Calculated properties

FePt2Ni in P4/mmm, no. 123, (001) biaxial strain, ε = -1.5% by EAM (force field) → energy relative to the unstrained cell 2.398 meV/atom, mean in-plane stress, positive in tension -2.108 GPa
In5GaP4Sb2 in Pmm2, no. 25, (010) biaxial strain, ε = +1.6% by MACE-MPA-0 (machine-learned potential) → energy relative to the unstrained cell 4.329 meV/atom, mean in-plane stress, positive in tension 1.511 GPa
H4Hg2N2BrCl in Pmm2, no. 25, (001) biaxial strain, ε = -2.4% by PET-OMAD-S (machine-learned potential) → energy relative to the unstrained cell 2.604 meV/atom, mean in-plane stress, positive in tension -1.113 GPa
scheelite-type ZrGeO4, -1.5% biaxial (001) strain at constant perpendicular cell length by PBEsol → energy relative to the unstrained cell 9.382 meV/atom, mean in-plane stress, positive in tension -9.331 GPa
NbAs in I4_1md, no. 109, sheared by +1.12% between the [001] and [110] axes by r2SCAN-L → energy relative to the unstrained cell 0.529 meV/atom, shear stress 0.859 GPa
BaSi2 in P4332, -1.5% biaxial strain in the (001) plane by SevenNet-0 (machine-learned potential) → energy relative to the unstrained cell 0.281 meV/atom, mean in-plane stress, positive in tension -0.181 GPa
Sr2TeSeV4O16 in C2/m, no. 12, [100] axis strained by +1.5%, remaining dimensions unchanged by MACE-MPA-0+D3(BJ) (machine-learned potential) → energy relative to the unstrained cell 0.730 meV/atom, uniaxial stress, positive in tension 1.003 GPa
Ta4Pt5Pd in P4/mmm, no. 123, [100] axis strained by +4.5%, remaining dimensions unchanged by HSE06 (remark: doubtful) → energy relative to the unstrained cell 39.85 meV/atom